First-principles data

## wurtzite gallium(III) nitride, (B_Ga–N_i) defect complex, charge 0, spin 1/2, about Cs symmetry, nucleus: Ga with 4 N at 1.94 to 1.97 Å, 4.28 Å from the atom with the most spin, mean of 2 alike
PBEsol on HSE06 geometries results
CQ(⁶⁹Ga): 5.03 MHz
∫(ρ↑ − ρ↓) dV over the atom's Voronoi cell: 0.004 electrons